DFT results

crystal, space group, case, functional, remark, result
Zr atom adsorbed on Si-terminated C49-ZrSi2(021), -, ideal bulk-truncated surface, RPBE + transition-state theory with r²SCAN vibrations, "the same calculation in r2SCAN missed its lab check on pure metals' adatoms; a lower path may exist; a lower form of the defect may exist; uses lower magnetic states in which it wasn't relaxed; another, rearranged cut of this plane is lower; this ideal face wouldn't be stable in equilibrium", "log10[D_d (cm²/s)] across [100] at T = 300 °C -15.9; log₁₀ δD (surface mass transport, cm³/s, 100 °C, across [100], stoichiometric) -55.4; log₁₀ δD (surface mass transport, cm³/s, 300 °C, across [100], stoichiometric) -39.3; log₁₀ δD (surface mass transport, cm³/s, 400 °C, across [100], stoichiometric) -34.8"
β-Ga2O3, C2/m, "Ni on Ga's site, on the Ga site with 6 O neighbours at a mean 2.00 Å, net spin 1 μB at charge 0 and 2 μB at charge -1", r²SCAN, this method missed its lab check, E(0/-) - E_VBM 1.41 eV; E_CBM - E(0/-) 1.61 eV
"surface dissociation step C2H2(ad) → 2 CH(ad) on NiAl(110), Al/Ni termination", -, -, optB88-vdW//rev-vdW-DF2, the same calculation in rev-vdW-DF2 missed its lab check, "E_TS − E_IS, with the adsorbed reactant as initial state 1.46 eV; E_TS − E(gas-phase reactant) -0.60 eV"
AlH(Me-amd)* decomposition to AlH* and Me-amd* on Ru(0001), -, "Me-amd: N,N'-dimethylacetamidinate", harmonic transition-state theory on RPBE//rev-vdW-DF2, -, log10(k_f/s⁻¹) at 200 °C -6.3; log10(k_f/s⁻¹) at 300 °C -3.4; log10(k_f/s⁻¹) at 400 °C -1.4; log10 of the backward rate constant in site⁻¹ s⁻¹ at 300 °C and unit coverages 9.3
an O vacancy holding two H in amorphous InGaZnO4 of low density (5.24 g/cm³), -, mean over sites, HSE06 (relaxed in HSE06) + transition-state theory with r²SCAN prefactors, a learned potential made the glass; not checked against measurements, "log10 k, k in s⁻¹, for the lowest-barrier conversion of two H on metals into H2, charge state 0, 100 °C -4.9; log10 k, k in s⁻¹, for the lowest-barrier conversion of two H on metals into H2, charge state 0, 250 °C 0.2; log10 k, k in s⁻¹, for the lowest-barrier conversion of two H on metals into H2, charge state 0, 400 °C 3.1"
"slab model of the tetragonal ZrO2 (100) surface (P42/nmc, free-standing, 3 cation layers)", -, "indices in the a, b, c = 3.6, 3.6, 5.2 Å setting, adsorbate-free", one-shot HSE06 on r²SCAN+rVV10 orbitals and geometries, not checked against measurements, energy of the uncleaved crystal above the bulk monoclinic phase (space group P21/c) 96.6 meV per cation
amorphous SiO2 surface with an OH density of 4.1 nm⁻², -, "reaction OctSH → C8H17S* + H* (by S-H scission, opening one of the surface's Si-O bonds; OctSH = 1-octanethiol), 10 Pa gas pressure, 2.90 nm² cell", transition-state theory on HSE06-D3(BJ)//r²SCAN+rVV10, r2SCAN+rVV10 missed its lab check on sticking probabilities; a lower path may exist; one patch of a glass that a learned potential made; the slab has a lower form; with estimated vibrations, "Arrhenius activation energy E_a with the adsorbed state as initial state, T = 250 °C 1.84 eV; log k (base 10, k in s⁻¹) for the surface reaction from the adsorbed state at 250 °C -5.7; log10 of the reverse rate constant in s⁻¹ at 250 °C 2.3; log10 of forward reaction events per site per second at 250 °C, disregarding the reverse reaction -9.5"
"one Zn atom on suspended single-layer 1T-HfS2 with a closest-spaced pair of V_S, one per face", -, at its adsorption site, r²SCAN+rVV10, -, Bader partial charge of zinc -0.10 e; shortest zinc–hafnium distance 2.75 Å